First-principles data

- (001) rocksalt ZrN surface, 11.4 Å slab: PET-OMat-S (machine-learned potential) surface energy 1.21 J/m2
- (110) NbRu2Al surface in P4/mmm, no. 123, 4.4 Å slab: DFT-LDA (remark: doubtful: it includes the strain energy of another functional's geometry) surface energy 2.59 J/m2
- (001) AuCuAl2 surface in P21/m, no. 11, 6.3 Å slab: DFT (PBEsol) surface energy 1.60 J/m2
- (110) Heusler Co2FeSi surface, 7.8 Å slab: SevenNet-l3i5 (machine-learned potential) surface energy 1.72 J/m2
- (100) LiAg3Cl4 surface in C2/m, no. 12, 6.4 Å slab: PET-MAD-S 1.6 (machine-learned potential) surface energy 0.38 J/m2
- (110) rocksalt MgO surface, 6.0 Å slab: DFT (PBE) (remark: doubtful: it includes the strain energy of another functional's geometry) surface energy 2.29 J/m2 [expt.: MgO (Fm-3m): mean surface energy 1 J/m² (298 K, in vacuum or inert gas)]
- (10-10) wurtzite InP surface, 7.2 Å slab: PBE+D3 surface energy 0.65 J/m2 [expt.: InP (F-43m): surface energy 0.86 J/m² (single crystal, (110) face, indentation bend fracture)]
- (110) β-CoAl surface, 10.0 Å slab: PW91 (remark: doubtful: it includes the strain energy of another functional's geometry) surface energy 2.08 J/m2
- (001) LiInO2 surface in I41/amd, no. 141, 9.3 Å slab: DFT (PBE) (remark: doubtful: it includes the strain energy of another functional's geometry) surface energy 0.71 J/m2
- (10-10) hcp Os surface, 7.1 Å slab: r2SCAN meta-GGA (remark: doubtful: it includes the strain energy of another functional's geometry) surface energy 3.67 J/m2
- (11-20) HfMoN2 surface in P-6m2, no. 187, 5.4 Å slab: DFT (PBEsol) surface energy 1.18 J/m2
- (001) WGeSi surface in C2/m, no. 12, 12.2 Å slab: PET-MAD-S 1.6 (machine-learned potential) surface energy 1.35 J/m2
- MgTiCu2 in P4/mmm, (110) surface, 4.4 Å film: PET-OMat-S (machine-learned potential) surface energy 1.29 J/m2
- rock-salt AgCl in Fm-3m, (001) surface, 21.8 Å film: DFT-LDA (remark: doubtful: it includes the strain energy of another functional's geometry) surface energy 0.34 J/m2
- (11-20) delafossite PdCoO2 surface, 5.6 Å slab: SevenNet-0 (machine-learned potential) surface energy 0.66 J/m2
- YAgPb in P-62m, (10-10) surface, 6.5 Å film: DFT (PBE) surface energy 1.05 J/m2
- (100) rutile WO2 surface in P42/mnm, no. 136, 7.5 Å slab: DFT (PBEsol) surface energy 1.99 J/m2
- Fe2GaAs in P21, (100) surface, 13.6 Å film: DFT (PBE) (remark: doubtful: it includes the strain energy of another functional's geometry) surface energy 1.66 J/m2
- (001) VW2Si6 surface in Immm, no. 71, 9.5 Å slab: r2SCAN meta-GGA (remark: doubtful: it includes the strain energy of another functional's geometry) surface energy 2.97 J/m2
- (010) α-LiBO2 surface, 4.4 Å slab: DFT (PBEsol) surface energy 1.14 J/m2
- (110) W3Mo4 surface in C2/m, no. 12, 12.9 Å slab: MACE-MPA-0 (machine-learned potential) surface energy 3.18 J/m2
- wurtzite GaP in P63mc, (10-10) surface, 6.7 Å film: PET-OMAD-S (machine-learned potential) surface energy 0.75 J/m2 [expt.: GaP (F-43m): surface energy 2 J/m² (single crystal, (111) face, indentation bend fracture)]
- (10-10) HgS surface in P63mc, no. 186, 7.2 Å slab: DFT-LDA (remark: doubtful: it includes the strain energy of another functional's geometry) surface energy 0.58 J/m2
- (100) TaMoC2 surface in Imm2, no. 44, 4.4 Å slab: r2SCAN meta-GGA (remark: doubtful: it includes the strain energy of another functional's geometry) surface energy 3.15 J/m2